Computed values

Formula & Space group & Case & Functional & Remark & Result \\
\hline
cubic Al1 Ge1 La1 O6 Ti1 & F$\bar{4}$3m, No. 216 & at the lattice parameters of LaSnAlTiO$_6$ & GGA-PBEsol & doubtful & hole eff. mass (directional harmonic avg.) 1.228 m_e \\
trigonal Al1 Ga1 N3 Sc1 & P3m1, No. 156 & - & GGA-PBEsol & - & hole eff. mass (directional harmonic avg.) 0.677 m_e; shear modulus (VRH average) 142.6 GPa; Young's modulus (Voigt–Reuss–Hill average) 354.9 GPa; single-crystal elastic constant C11 469.3 GPa; single-crystal elastic constant C12 131.7 GPa \\